[r2SCAN+rVV10] TiMoCo2Ge2 (space group P-42c), (102) surface plane, non-spin-polarized (remark: may be polar): surface energy σ = 2.9 J m⁻²
[r²SCAN] LaFeO3 (space group Cmcm), (110) surface plane: surface energy σ = 1.0 J m⁻²
[r²SCAN] Nb5Ru4B (space group Cmcm): theoretical density = 9.79 g/cm^3, energy above the convex hull of competing phases = 82 meV per atom, E_coh per atom = 6.69 eV/atom, electronic DOS g(EF) = 0.90 per eV per atom
[r²SCAN] ScHf7NiPd9Sn8 (space group R3m): B0 = 134 GPa
[HSE] PdS2O7 (space group P63/m): computed Eg^dir = 2.33 eV, computed Eg (with SOC) = 2.34 eV
[r²SCAN] PdSnGe (space group P4/nmm): formation enthalpy = -0.1 eV/atom
[r²SCAN] TaVMn2Sb2 (space group P-4m2): theoretical density = 8.72 g/cm^3, energy above the convex hull of competing phases = 126 meV per atom, E_coh per atom = 4.13 eV/atom, electronic DOS g(EF) = 0.35 per eV per atom
[r²SCAN] LiBeAs (space group P4/nmm): formation enthalpy = -0.6 eV/atom
[G0W0@HSE06] Al(N3)3 (space group Pm-3m): lowest direct HSE06+G0W0 bandgap = 7.23 eV, smallest vertical gap relative to the band gap Eg, both from HSE06-based G₀W₀ = 0.00 eV
[r2SCAN+rVV10] 1T-TiSe2: magnetization M = 0.0 μB/atom
[r²SCAN] VWCr2 (space group Pmma): computed bandgap = 0.0 eV
[r²SCAN] Ba2SrGe2 (space group Pnma): formation enthalpy = -0.6 eV/atom
[r²SCAN] Ba2CrRuO6 (space group P63mc): magnetization M = 0.4 μB/atom
[r2SCAN+U] MgScGaO4 (space group Imma): theoretical density = 4.32 g/cm^3
[r²SCAN] MgFe5As6 (space group P21/m): G = 50 GPa, E-modulus = 120 GPa
[r²SCAN] Mn3IrSi (space group P213): B0 = 146 GPa
[r²SCAN] RhRu2O6 (space group Pbcn): magnetization M = 0.0 μB/atom
[r2SCAN+rVV10] Cu2Ni3S4 (space group R-3m): formation enthalpy = -0.3 eV/atom
[r2SCAN+rVV10] Fr2BiH (space group I4mm): theoretical density = 5.36 g/cm^3, energy above the convex hull of competing phases = 35 meV per atom
[r2SCAN+U] Cu3ScO6 (space group Cmmm): formation enthalpy = -1.4 eV/atom
[r²SCAN] MnFe5B3 (space group Fmmm): volume per atom = 9 Å³ per atom
[r²SCAN] Ti2B2O7 (space group C2/m), (11-1) surface plane: surface energy σ = 0.5 J m⁻²
[r²SCAN] TiGe3 (space group C2/c): volume per atom = 19 Å³ per atom
[r²SCAN] HfNbFe4Sn2 (space group P4/mmm): formation enthalpy = -0.1 eV/atom